[vdW-DF2] tetragonal ordered Mg0.5Zn0.5Lu [P4/mmm, No. 123] (remark: without LO-TO splitting): highest phonon wavenumber at q = 0 (without LO–TO splitting) = 209 cm⁻¹
[MACE-MPA-0 (machine-learned potential)] tetragonal CaIrPtSi2 [I-4m2, No. 119] (remark: without LO-TO splitting): highest phonon wavenumber at q = 0 (without LO–TO splitting) = 378 cm⁻¹